crystal  system  method  remark  result
aqueous reaction of water with the SiGe model cluster Ge(SiH3)(OH)2-SiH3 that breaks the Ge–Si bond  direct mechanism in pure water, no adduct, 2 extra explicit H2O  PBE0-D3(BJ)/SMD//B3LYP-D4  this method missed its lab check; in ωB97M-V/SMD it lies below a neighboring minimum, so is no barrier from that side  TS2 free energy vs. free reactants (2 H transfers, 25 °C) 143.9 kJ mol⁻¹
cleavage of the Ge-H bond of Ge(SiH3)3-H (a cluster model of SiGe) by OH⁻ with N(CH3)4⁺ in aqueous solution  reactants plus 3 explicit H2O, preformed etchant complex conc. 1 M, direct non-adduct route  PBE0-D3(BJ)/SMD//B3LYP-D4  this method missed its lab check; in ωB97M-V/SMD it lies below a neighboring minimum, so is no barrier from that side  free energy of the hydrogen-transfer transition state TS2 with respect to the isolated reactants at 25 °C 108.4 kJ mol⁻¹
Si-O bond breaking by aqueous HF/H3PO4 etchant in the Si(CH3)2(OH)-OSi(OH)3 cluster model of low-k carbon-doped oxide  extra explicit H2O: 3, etchant: 1 mol/L, preassociated, mechanism: associative  ωB97M-V/SMD//B3LYP-D4  this method missed its lab check; in ωB97M-V/SMD it lies below a neighboring minimum, so is no barrier from that side  free energy of the hydrogen-transfer transition state TS2 with respect to the isolated reactants at 25 °C 70.3 kJ mol⁻¹; ΔG‡ for Si-O cleavage with H transfer via TS3 measured from the separated reactants at 25 °C 71.0 kJ mol⁻¹
the aqueous cleavage of the Si-N bond of Si(OSiH3)3-NHSiH3 (a cluster model of silicon oxynitride) by HO2⁻ (keeping its O-O bond)  3 further explicit waters, etchant at 1 mol/L, associative path  ωB97M-V/C-PCM//B3LYP-D4  this method missed its lab check; in ωB97M-V/SMD it lies below a neighboring minimum, so is no barrier from that side  free energy of the hydrogen-transfer transition state TS2 with respect to the isolated reactants at 25 °C 26.6 kJ mol⁻¹; relative Gibbs energy of TS3 (Si-N scission, 25 °C, separated reactants = 0) 29.9 kJ mol⁻¹
B–O bond scission via acidic hydrolysis with H3O⁺(aq) in the B(OH)2–OSi(OH)3 cluster model of borosilicate glass  4 extra explicit H2O, [etchant] = 1 M, associative pathway  PBE0-D3(BJ)/SMD//B3LYP-D4  this method missed its lab check; in ωB97M-V/SMD it lies below a neighboring minimum, so is no barrier from that side; probably too high, as the hydronium must stay beside the bond  free energy of the hydrogen-transfer transition state TS2 with respect to the isolated reactants at 25 °C 56.6 kJ mol⁻¹
In-O bond breaking by HF(aq) plus H3O⁺(aq) in In2O3 modeled as an In(OH)F(H2O)-OIn(OH)2(H2O) cluster  reactants plus 3 explicit H2O, preformed etchant complex conc. 1 M, incoming group attaches to the metal first  PBE0-D3(BJ)/SMD//B3LYP-D4  this method missed its lab check; a structure keeps a stray imaginary mode; includes the metal's uptake of water; the metal may hold too few waters; forms with a further bridge, which can be much lower, were left out  second-transition-state Gibbs free energy relative to the reactant asymptote, In-O forms and In-O breaks, 25 °C -72.4 kJ mol⁻¹
the aqueous cleavage of the Sc-O bond of ScF2(H2O)-OSc(OH)2(H2O) (a cluster model of Sc2O3) by H2O2 (keeping its O-O bond)  3 further explicit waters, etchant at 1 mol/L, a path on which the metal first binds the new group  ωB97M-V/SMD//B3LYP-D4  this method missed its lab check; in ωB97M-V/SMD it lies below a neighboring minimum, so is no barrier from that side; includes the metal's uptake of water; the metal may hold too few waters; forms with a further bridge, which can be much lower, were left out  free energy of the hydrogen-transfer transition state TS2 with respect to the isolated reactants at 25 °C -91.3 kJ mol⁻¹; ΔG(separated reactants → H-transfer TS3) at 25 °C -98.5 kJ mol⁻¹